Simulation summary

PBEsol gives Hf3Zr2TiN6 [P2/m] a density of states within about 0.4 eV of the Fermi level of 0.330 states/eV per atom and an energy of mixing from HfTiN2 and HfZrN2 in the P2/m structure of 15.85 meV/atom.

PBE gives CrFeN2 [P3m1] a density of states within about 0.4 eV of the Fermi level of 0.729 states/eV per atom, a spin polarisation near the Fermi level of 3.79 % and a largest spin moment on one atom of 1.722 μB.

PBEsol gives indium replacing cadmium (In_Cd) (site 2 of 3) in BaCd11 [I41/amd] (1 out of 22) a density of states within about 0.4 eV of the Fermi level of 0.307 states/eV per atom.

PBEsol gives W2Mo [I4/mmm] a density of states within about 0.4 eV of the Fermi level of 0.560 states/eV per atom.

PBE predicts that a neutral native oxygen interstitial (O_i) in CuO [P42/mmc] (32-atom host supercell) has a density of states within about 0.4 eV of the Fermi level of 0.531 states/eV per atom.

PBEsol gives germanium replacing silicon (Ge_Si) (site 1 of 2) in Pd2Si [P-62m] (dopant: Ge, 5.56%) a density of states within about 0.4 eV of the Fermi level of 0.207 states/eV per atom.

revPBE predicts that a neutral tin-on-germanium antisite (Sn_Ge) in SnGe [R-3m] (28-atom host supercell) has a density of states within about 0.4 eV of the Fermi level of 0.060 states/eV per atom.

PBE gives a neutral molybdenum-on-rhenium antisite (Mo_Re) in Re2MoO9 [Cmmm] (24-atom host supercell) a density of states within about 0.4 eV of the Fermi level of 0.216 states/eV per atom.

r²SCAN gives RhCuAl2 [Pmm2] a density of states within about 0.4 eV of the Fermi level of 0.295 states/eV per atom.

PBE gives gallium replacing silicon (Ga_Si) in Pt2Si [I4/mmm] (1 out of 8) (remark: doubtful: the cells may differ in a second way, such as a distortion that only some of them made, so their differences needn't come from the stated change) a density of states within about 0.4 eV of the Fermi level of 0.346 states/eV per atom.

PBE gives orthorhombic MoGe2 a density of states within about 0.4 eV of the Fermi level of 0.152 states/eV per atom.

PBE+D3(BJ) predicts that Nb substituting for Sn in ZrSnSe4 [P2/m] (1 in 4) has a density of states within about 0.4 eV of the Fermi level of 0.258 states/eV per atom.

PBE gives B2 NiMn a density of states within about 0.4 eV of the Fermi level of 0.764 states/eV per atom, a spin polarisation near the Fermi level of -42.58 % and a largest spin moment on one atom of 3.400 μB.

PBEsol+D3(BJ) predicts that a neutral missing aluminum atom (v_Al) in fluorite-type Al2Cu (24-atom host supercell) has a density of states within about 0.4 eV of the Fermi level of 0.335 states/eV per atom.

LDA gives gallium replacing aluminum (Ga_Al) in Ta3AlC2 MAX phase (1 out of 8) a density of states within about 0.4 eV of the Fermi level of 0.200 states/eV per atom.

LAK predicts that ZrNbC2 [R-3m] has a density of states within about 0.4 eV of the Fermi level of 0.283 states/eV per atom.

r²SCAN gives a neutral Pd vacancy in L12 Pd3Au [Pm-3m] (32-atom cell) (remark: doubtful) a density of states within about 0.4 eV of the Fermi level of 1.092 states/eV per atom.

PBEsol predicts that Ti2CGe MAX phase [P63/mmc] has a density of states within about 0.4 eV of the Fermi level of 0.424 states/eV per atom.

WC gives neutral interstitial carbon (C_i) in cubic LuH2 (24-atom host supercell) a density of states within about 0.4 eV of the Fermi level of 0.128 states/eV per atom.

PBEsol gives Ni3S4 [I41/amd] a density of states within about 0.4 eV of the Fermi level of 0.608 states/eV per atom.

WC predicts that the (10-10) surface plane of hcp Al (19.7 Å thick film) has a density of states within about 0.4 eV of the Fermi level of 0.415 states/eV per atom.

PBE predicts that Co2Ni3Al5 [Cmmm] has a density of states within about 0.4 eV of the Fermi level of 0.499 states/eV per atom.

PBE gives Co2Ge [Pnma] a density of states within about 0.4 eV of the Fermi level of 0.923 states/eV per atom, a spin polarisation near the Fermi level of -30.55 % and a largest spin moment on one atom of 0.814 μB.

r²SCAN gives Ni3Zn3Ge2 [Pmm2] a density of states within about 0.4 eV of the Fermi level of 0.402 states/eV per atom.